CoAsP [P21], -3.6% biaxial strain in the (001) plane, other dimensions held by DFT-PBE → mean NN distance 2.220 Å, shortest P nearest-neighbour distance 2.202 Å, largest P–ligand distance in the first coordination shell 2.378 Å
GaInCu₂S₄ [I-4, no. 82] by DFT-PBE (remark: doubtful: the gap is so narrow that the bands may be inverted) → CBM effective mass 0.07 m0
MoNi [P4/mmm, no. 123] by DFT (LDA) → electronic DOS in a window of about ±0.2 eV centered on the Fermi energy 1.016 states/eV per atom, average Fermi velocity 4.188 10⁵ m/s
monoclinic InSe [C2/m] by rSCAN → harmonic average of the effective mass of holes over crystal directions 0.288 m0; vs experiment: InSe (hexagonal): hole mass 0.5 m_e (in the basal plane)
ZnMgAsI [P3m1, no. 156] by PET-MAD-S 1.6+D3(BJ) (machine-learned potential) → isotropic shear modulus μ (Hill approximation) 12.50 GPa, Young's modulus (Voigt–Reuss–Hill average) 32.85 GPa, elastic modulus C11 77.43 GPa, elastic modulus C12 31.11 GPa, elastic modulus C13 7.60 GPa, elastic modulus C33 40.61 GPa
ZnScGe [P-62m, no. 189] by vdW-DF-C09 → bulk modulus B0 91 GPa
AlTiNi₂ [Fm-3m, no. 225] by MS2 (remark: doubtful: it includes the strain energy of another functional's geometry) → formation energy -0.60 eV atom⁻¹
ordered Ga₀.₅Al₀.₅N [Pmn2₁, no. 31], +3% (100) biaxial strain by PW91 → harmonic average of the effective mass of holes over crystal directions 0.553 m0